When a Sb_P center (site 4 of 4) in Al3P2As (space group P3m1) (substitution level 1/16) is calculated with LAK (remark: doubtful: it includes the strain energy of another functional's geometry), the energy of substitution is 1.6 eV.
When Ga substituting for Pt in pyrite-type PtSb2 (space group Pa-3) (1 in 8) is calculated with GGA-PBE, the energy of substitution is 1.8 eV.
We ran rev-vdW-DF2 on an In_Mo center in MoTaSe2Te2 (space group P3m1) (substitution level 1/4) and found that its energy of substitution is 3.0 eV.
When Se substituting for As (site 4 of 4) in GaAlAs2 (space group P1) (1 in 16) is calculated with GGA-PBE (remark: doubtful: it includes the strain energy of another functional's geometry), the energy of substitution is 0.4 eV.
When an Al_Ge center (site 1 of 2) in ordered Hf0.5Zr0.5GeO4 (space group C2) (substitution level 1/4) is calculated with GGA-PBEsol (remark: doubtful: it relaxed to a cell whose proportions differ from the given one's by over 8%), the energy of substitution is -1.2 eV.
When a Zn_Tl center in In2TlNaC2 (space group P-6m2) (substitution level 1/4) is calculated with WC (remark: doubtful: it includes the strain energy of another functional's geometry), the energy of substitution is 1.2 eV.
When Sb substituting for Se (next to 3 Ti) in TiSnSe4 (space group P-3m1) (1 in 16) is calculated with vdW-DF-cx (remark: doubtful: it includes the strain energy of another functional's geometry), the energy of substitution is 1.7 eV.
We ran PET-OMAD-S (machine-learned potential) on a Bi_Pb center in TaPb2ScO6 (space group Pmm2) (substitution level 1/8) and found that its energy of substitution is 0.6 eV.
We ran SevenNet-l3i5 (machine-learned potential) on F substituting for O in rutile-type ZrO2 (space group P42/mnm) (1 in 16) and found that its energy of substitution is 0.2 eV.
When Sb substituting for Sn in ZrSnSe4 (space group P2/m) (under -3% of biaxial strain in the (100) plane ({0001} on the underlying hexagonal axes), 1 in 4) is calculated with PET-OMat-S (machine-learned potential) (remark: doubtful: it includes the strain energy of another functional's geometry), the energy of substitution is 0.4 eV.
We ran PET-OMat-S (machine-learned potential) on a Se_P center in SnCa2PCl3 (space group P4/mmm) (substitution level 1/4) and found that its energy of substitution is -0.8 eV.
When an Au_Ag center in In2AgNa3 (space group Fd-3m) (substitution level 1/4) is calculated with optB88-vdW (remark: doubtful: it includes the strain energy of another functional's geometry), the energy of substitution is -0.6 eV.
We ran MACE-MPA-0 (machine-learned potential) on Ga substituting for Pb in PbTiO3 (space group Pm) (1 in 6) and found that its energy of substitution is 0.4 eV.
When a Fe_Mn center in manganese(II) sulfide (space group R-3m) (substitution level 1/14) is calculated with r²SCAN (remark: doubtful: it includes the strain energy of another functional's geometry), the energy of substitution is 1.7 eV.
When a Li_Hg center in ZnHg2Te3 (space group C2) (substitution level 1/8) is calculated with GGA-PBEsol (remark: doubtful: it includes the strain energy of another functional's geometry), the energy of substitution is -1.0 eV.
When a Cl_S center in 2H-molybdenum disulphide (space group P6_3/mmc) (1-in-16 doping, with +1.5% equibiaxial strain parallel to (0001)) is calculated with PET-OMat-S (machine-learned potential) (remark: doubtful: it includes the strain energy of another functional's geometry), the energy of substitution is 0.4 eV.